Task: estimate the r²SCAN+rVV10 result for a free-standing (-101) slab of monoclinic (P21/c) HfO2 with 8 cation layers (O-to-N exchange at 3:2, 1× per face per 35 Å² cell) (remark: not checked against measurements).
Answer: mean cation Bader charge in cation layer 1 (counted from the surface, mean of both faces) 2.49 e, mean cation Bader charge in cation layer 2 (counted from the surface, mean of both faces) 2.55 e, mean cation Bader charge in cation layer 3 (counted from the surface, mean of both faces) 2.63 e and mean cation Bader charge in cation layer 4 (counted from the surface, mean of both faces) 2.66 e